Crystal, Symmetry, Case, Theory, Remark, Result
isolated system of one neutral technetium atom and one neutral palladium atom, -, "zero of energy at infinitely separated atoms, lowest electronic state obtained", scalar-relativistic PBE0, not checked against measurements, pair potential V(r) at r = 2.2 Å -2.086 eV
β-Si3N4(0001) surface with 6.0 NH2/nm² and 6.0 NH/nm², -, "reaction N-H* + HfCp(NMe2)3 → N-Hf(C5H5)(NMe2)2* + HNMe2 (first ligand exchange), cell cross-section 1.50 nm² parallel to the surface", RPBE//r²SCAN+rVV10, not checked against measurements, "E_ads before reaction (negative = bound) 0.56 eV; energy of the separated products relative to the separated reactants 0.69 eV; energy of the separated products relative to the separated reactants, at the best site found 0.66 eV; ΔE_rxn from the separated reactants to the adsorbed products, prior to desorption 2.45 eV"
tetragonal PbTiO3, P4mm, "point defect Na_{i}, at the chemical-potential limit giving the lowest formation energy, Δμ(Na) = -1.66 eV (elemental reference)", r²SCAN with HSE06 band edges, a lower state may be missing; not checked against measurements, "formation energy (charge +1, Fermi level at VBM) 0.57 eV; defect formation energy with E_F halfway between the VBM and CBM 2.10 eV"
gaseous SiMe3Cl, -, name: chlorotrimethylsilane, ωB97M-V//ωB97X-D3(BJ), -, C 2p AO contribution to the ionized MO (vertical ionization) 44 %; Cl 3p AO contribution to the ionized MO (vertical ionization) 40 %; Si 3p AO contribution to the ionized MO (vertical ionization) 6 %; H 1s AO contribution to the ionized MO (vertical ionization) 5 %; rms radius of the orbital vacated by ionization without geometry relaxation 2.0 Å
amorphous 3:1:1 indium-gallium-zinc oxide, -, "O atom (bonded to 3 In at 2.05 to 2.11 Å), defect-free, melt-quenched sample 1", HSE06 on r²SCAN geometries, such values missed their lab check; a learned potential made the glass, C_Q (e²qQ/h) of ¹⁷O 6.39 MHz
zinc-blende GaSb, F-43m, "As on Sb's site, with the pure elements as reservoirs", rev-vdW-DF2 with HSE06 band edges, an unsure finite-size correction; not checked against measurements, defect formation energy with E_F halfway between the VBM and CBM -0.38 eV; most stable charge state with the Fermi level at midgap 0.00 e
amorphous SiO2 with 4.1 OH per nm², -, "surface O atom (bonded to Si, and to Si of the adsorbate; 0.3 Å below the adsorbate-free surface's top heavy atom; one of 2 alike) beside the adsorbed product of the step O-H* + O-SiH2I* → (O)2SiH2* + HI (earlier: SiH2I2 binds at O-H and loses I as HI), coverage 0.69 per nm²", r²SCAN+rVV10, "one small patch, and a learned potential made the glass; the surface is metastable, as it has a lower form; the product may have lower forms", r(O-Si) 1.62 Å; O–Si(ads) bond length 1.63 Å
wurtzite AlN, P63mc, "C on Al's site, charge 0, spin 1/2, about Cs symmetry, nucleus: Al with 4 N at 1.85 to 1.99 Å, 3.06 Å from the atom with the most spin, mean of 2 alike", r²SCAN on HSE06 geometries, -, aluminum-27 nuclear quadrupole coupling eQV_zz/h 6.83 MHz; spin density integrated over the atom's Voronoi cell 0.012 electrons
CHCHC* on Si-terminated t-WSi2(112), -, -, rev-vdW-DF2, -, net charge of the adsorbed species by Bader analysis -2.23 e; work function change upon adsorption at one adsorbate per 1.24 nm² -0.21 eV; highest-frequency harmonic mode of the adsorbate 3058 cm⁻¹
Sr2Cu6P5, I4/mmm, after r2SCAN structural relaxation, LAK + Boltzmann transport with a constant relaxation time, the same calculation in r2SCAN missed its lab check on Hall coefficients for a constant mean free path, "ordinary low-field Hall coefficient R_H for B ∥ a at 295 K (negative for electrons) 9.61 ×10⁻¹⁰ m³/C; low-field ordinary Hall coefficient R_H at 295 K for B ∥ c 4.74 ×10⁻¹⁰ m³/C; orientation-averaged normal Hall coefficient at 295 K (low field, negative for n-type conduction) 7.99 ×10⁻¹⁰ m³/C"
gas-phase reaction GaF3(CO) → GaF3 + CO, -, -, ωB97M-V//PBE0-D3(BJ), this method missed its lab check, "bond dissociation enthalpy at 298 K 45.8 kJ/mol; free energy change ΔG for the reaction at 298 K, 1 bar 8 kJ/mol; free energy change ΔG for the reaction at 500 K, 1 bar -19 kJ/mol; free energy change ΔG for the reaction at 700 K, 1 bar -46 kJ/mol"
gaseous SrBr⁺, -, "singlet, cation of: strontium monobromide", ωB97X-D3(BJ), -, E_ZPE 0.018 eV; ω_e 290 cm⁻¹
"bare Ru(0001) versus methylated amorphous SiO2 (a model of SiOCH), with 2.8 Si-CH3 and 1.4 OH per nm²", -, "initial uptake of RuO4 after the inhibitor acetic acid (100 Pa; a full layer wherever it stays), precursor pressure of 10 Pa", transition-state theory on rev-vdW-DF2//r²SCAN+rVV10 (no better than guessing on published processes), "this method missed its lab check on sticking probabilities; first steps on ideal surfaces, not a film's selectivity; one patch of a glass that a learned potential made; the limits are for a further step that takes 1 s or no time; the slab may have a lower form; this approach missed its lab check on selectivity; uptake on Ru(0001) is rough; uptake on SiOCH may be too low", lower bound on the orders of magnitude by which uptake is faster on Ru(0001) than on SiOCH at 250 °C 2.3; lower bound on the orders of magnitude by which uptake is faster on Ru(0001) than on SiOCH at 350 °C -0.9; upper limit of log10 of the uptake rate on Ru(0001) over that on SiOCH at 250 °C 4.3; upper limit of log10 of the uptake rate on Ru(0001) over that on SiOCH at 350 °C 5.6
"polar orthorhombic HfO2 whose cation sites are 6.25% La and 3.12% Ce, with 1.56% of the O sites vacant to compensate", -, "unstressed, a single quasi-random Hf29La2CeO63 supercell, uniform P reversal in which polar and spacer layers trade places", HSE06 on r²SCAN+rVV10 geometries, "not checked against measurements; may be too low, as this method's own top may lie elsewhere; another path to the same state is lower", ferroelectric switching energy barrier 43.5 meV per formula unit
reaction Ru(EtCp)(dmpd)* + H* → Ru(dmpd)* + EtCpH* on Ru(0001) precovered with 10.1 H per nm², -, "1.59 nm² cell, EtCpH: 1-ethylcyclopentadiene, dmpd: 2,4-dimethylpentadienyl", harmonic transition-state theory on RPBE//rev-vdW-DF2, "the search may have missed a lower arrangement of the layer; only an estimate, as no saddle converged; may be too fast, as any rise to the separated fragments isn't counted", "log10 k_fwd (s⁻¹ per site, unit coverages) at 200 °C -7.7; log10 k_fwd (s⁻¹ per site, unit coverages) at 300 °C -4.0; log10 k_fwd (s⁻¹ per site, unit coverages) at 400 °C -1.4"
4-layer WS2 with mixed 3R/2H stacking (AbA BcB CbC AcA), -, "atomic planes listed from the bottom, A/B/C for anions and a/b/c for cations", r²SCAN+rVV10, not checked against measurements, "VBM at Γ relative to the vacuum level above -5.309 eV; fraction of the VBM probability density in layer 1 from the bottom 10 %; fraction of the VBM probability density in layer 2 from the bottom 40 %; fraction of the VBM probability density in layer 3 from the bottom 40 %; fraction of the VBM probability density in layer 4 from the bottom 10 %; conduction band edge E_c at 0.53 of the Γ–K distance from the zone center, relative to the vacuum level on the upper side -4.011 eV"
amorphous ZrO2 between TiN(001) electrodes with 5.2 more O per nm², -, Ti atom (bonded to 2 O at 1.86 to 2.00 Å and 5 N at 2.10 to 2.42 Å; bonded to the added O; in the electrode's outer plane) at interstitial O (1.9 Å into the amorphous ZrO2 from the electrode's outer plane) in a stack, r²SCAN ΔSCF, atoms' shifts narrowly missed their lab check; one small model of the interface; includes a wider rearrangement of the stack, "Ti 2p3/2 BE (vs. E_F, calibrated to one measured line) 456.20 eV; Ti 2p XPS chemical shift from the mean line of the electrode interior in the defect-free stack 1.12 eV"
the aqueous cleavage of the Si-O bond of Si(OH)3-OH by water (helped by H3PO4), -, "3 further explicit waters, etchant at 1 mol/L, associative path", ωB97M-V/SMD//B3LYP-D4, this method missed its lab check, "electronic energy of the reactant complex relative to the isolated reactants -46.7 kJ/mol; electronic energy of the first transition structure (Si–O formation accompanied by 2 H transfers) measured from the reactants at infinite separation 6.3 kJ/mol; electronic energy of the first intermediate (adduct) relative to the separated reactants 0.3 kJ/mol; electronic energy of TS2 (H transfer) relative to the separated reactants 3.8 kJ/mol; E_el(INT2, adduct) − E_el(separated reactants) -7.4 kJ/mol; third-step (Si–O bond scission) transition-state electronic energy relative to the reactants at infinite separation -4.2 kJ/mol"
glassy Ga2O3, -, "O atom (neighbours Ga at 1.87 Å (which has 5 O), Ga at 1.89 Å (5 O), Ga at 1.89 Å (4 O); 2.71 Å from the defect) at an O vacancy (charge +2; the missing O was bonded to 3 Ga; nearest metals Ga at 1.9 Å, Ga at 2.1 Å, Ga at 2.3 Å, Ga at 3.0 Å and Ga at 3.1 Å)", r²SCAN with half a core hole, such values missed their lab check; a learned potential made the glass; includes a lasting rearrangement of the glass, O K-edge XAS onset shift vs. the same atom in the defect-free structure -0.35 eV; shift in the center of gravity of the O K-edge absorption relative to the same atom without the defect 0.25 eV
electron-induced ionization and fragmentation of an isolated InOF molecule into a weakly bound InO⁺ complex and atomic fluorine (2 outgoing electrons), -, -, CCSD(T)//ωB97X-D3(BJ), not checked against measurements; a large triples correction, thermochemical threshold at 0 K 12.96 eV
otherwise clean (110)-oriented InP surface, -, "reaction C2H5* → H* + C2H4(g) (β-hydride elimination; the group's β H atom goes to a surface P atom that is bonded to its site) at two bonded surface atoms (In-C2H5 and bare P), cell cross-section 1.47 nm² parallel to the surface", HSE06-D3(BJ)//r²SCAN+rVV10, not checked against measurements; the reference surface relaxed to a lower form, "reaction energy to the separated products 0.80 eV; ΔE_rxn (adsorbed products, before desorption) 0.54 eV; E_des (product) 0.26 eV"
fluorine-passivated wurtzite ZnO(10-10) with 11.9 fluorine atoms per nm², -, "reaction ZnCl2* → Zn vacancy + ZnCl2(g) at a top Zn atom (originally bonded to 4 F and 1 O), simulation cell with a 1.34 nm² cross-section parallel to the surface", r²SCAN+rVV10, "not checked against measurements; a state may be metastable; the surface is metastable, as it has a lower form", ΔE_des of the etch product 2.46 eV
"SiI3CH2CHCH2 on Ni-terminated δ-Ni2Si(100), axes b < a < c", -, -, detailed balance with unit sticking on rev-vdW-DF2, "this method missed its lab check on binding energies; some starts fell apart, so it may be short-lived", log10 k_des(200 °C) in s⁻¹ -5.7; log10 k_des(300 °C) in s⁻¹ -1.3; log10 k_des(400 °C) in s⁻¹ 1.8
an isolated pair of neutral H and Cr atoms, -, "lowest electronic state found, classical scattering by the repulsive part of the potential, by centre-of-mass energy", scalar-relativistic LDA, not checked against measurements, cross section for momentum transfer at an energy of 100 eV 0.777 Å²; cross section for momentum transfer at an energy of 300 eV 0.354 Å²; cross section for momentum transfer at an energy of 1000 eV 0.116 Å²; cross section for momentum transfer at an energy of 3000 eV 0.0322 Å²
low-density a-InGaZnO4 (ρ = 4.75 g/cm³), -, "O atom (neighbours Ga at 1.83 Å (which has 3 O), Zn at 1.99 Å (3 O), In at 2.13 Å (5 O); 2.75 Å from the defect) at an O vacancy holding one H (charge -1; as H on metal; the missing O was bonded to 1 In, 2 Ga and 1 Zn; nearest metals Ga at 1.9 Å, Ga at 2.2 Å, In at 2.3 Å, Ga at 2.9 Å and Zn at 3.0 Å)", LAK ΔSCF on r²SCAN geometries, "not checked against measurements; a learned potential made the glass; metals trap two of the electrons, and in HSE06 such forms are almost never as stable as charge +1; without the cell's charged background, about 0.2 eV higher per unit of positive charge", ΔBE(O 1s) relative to the O mean in the defect-free film -0.61 eV
PtAl, P213, "self-supporting film (orientation (110), thickness 1.72 nm), 30-atomic-layer slab, Al-terminated on both sides, unrelaxed spacing of 0.65 Å to the subsurface Al/Pt layer, T = 300 K, transport along [1-10]", PBEsol on rescaled r²SCAN geometries, not checked against measurements, Sharvin conductance per unit width 8.26 G₀/nm; ballistic conductance per unit cross-sectional area 0.372 ×10¹⁵ S/m²; area-normalized ballistic conductance relative to bulk 1.84; (σ/τ)/(σ/τ)_bulk at equal constant τ 1.38
monoclinic ZrO2, P21/c, Ru on Zr's site, r²SCAN with HSE06 band edges, not converged with the cell's size; less sure for a partly filled d or f shell; the carriers may be the host's own; a charge may not be stable; the host's gap may be too narrow, (3+/2+) defect level above the top of the valence band 0.36 eV; (3+/2+) defect level below the bottom of the conduction band 4.85 eV
4H-SiC, P63mc, "point defect Ga_{Si}, 4H polytype, charge 0, spin 1/2, on the hexagonal site of Si, about C1 symmetry, nucleus: C with 3 Si at 1.85 to 1.87 Å and 1 Ga at 2.06 Å, with the most spin", r²SCAN on HSE06 geometries, -, spin density integrated over the atom's Voronoi cell 0.149 electrons
CaCuIn2, Cmcm, "r2SCAN-relaxed structure, a < c < b", HSE06, -, "ballistic-limit conductance per cross-sectional area, current crossing the (001) plane 0.342 ×10¹⁵ S/m²; ballistic-limit conductance per cross-sectional area, current crossing the (100) plane 0.423 ×10¹⁵ S/m²; ballistic-limit conductance per cross-sectional area, current crossing the (010) plane 0.341 ×10¹⁵ S/m²; ballistic-limit conductance per cross-sectional area, current crossing the (110) plane 0.425 ×10¹⁵ S/m²; ballistic-limit conductance per cross-sectional area, current crossing the (101) plane 0.407 ×10¹⁵ S/m²; ballistic-limit conductance per cross-sectional area, current crossing the (011) plane 0.359 ×10¹⁵ S/m²"
gas-phase decomposition of the GaH2(OH)⁻ anion to OH⁻ and neutral GaH2, -, -, ωB97M-V//ωB97X-D3(BJ), not checked against measurements, dissociation energy at 0 K 2.96 eV
gaseous FeH2(CO)4⁺, -, "quartet, rearranged, cation of: tetracarbonyldihydridoiron", PBE0-D3(BJ)//ωB97X-D3(BJ), a ground state's spin is unsure, E_el(doublet) − E_el(quartet) 0.15 eV
Al2Ca, Fd-3m, point defect V_{Ca}, PBEsol + dilute-defect thermodynamics, not checked against measurements, "low-T effective defect formation energy, E_f^eff, for the on-stoichiometry crystal 1.67 eV"